DFT results

Within BEEF-vdW, a neutral Ni-on-P antisite in Ti5Ni4P4 (P-1) (26-atom cell, from the pure elements) (remark: doubtful: it includes the strain energy of another functional's geometry) is found to have a defect formation energy of 2.6 eV.

Within DFT (PBEsol), ordered Y4CSe0.5S1.5 (C2/m) is found to have an electronic density of states near the Fermi level (within about 0.4 eV) of 0.546 states/eV per atom and a ΔE_mix vs. Cmmm Y4CS2 and Cmmm Y4CSe2 of 3.636 meV/atom.

Br incorporated on the N sublattice in aluminum nitride (1-in-36 replacement) was studied in SG4, where its substitutional energy equals 8.5 eV.

Within DFT (PBEsol), SnGe3C (Cm) is found to have a cell volume per atom of 20 A^3/atom.

Hf4InC2As(11-20) surface (P-6m2) (5.0 Å thick layer) was studied in HSE06 hybrid DFT, where its work function equals 3.7 eV.

Within r2SCAN meta-GGA, a neutral Ag vacancy (4-fold site) in intermetallic Sr2Ag3GaAl4 (P-4m2) (simulation box of 30 atoms) is found to have an average outward relaxation of the first-neighbor shell around the defect of -0.035 Å and a maximum host-atom displacement of 0.195 Å.

Within vdW-DF-cx, a (010) film of lithium metaplumbate (t ≈ 14 Å, outermost Pb atoms replaced with Sn) is found to have an E_vac − E_VBM of 5.8 eV.

barium thioaluminate (P4/nbm) was studied in DFT (PBEsol), where its E_form equals -1.5 eV atom⁻¹.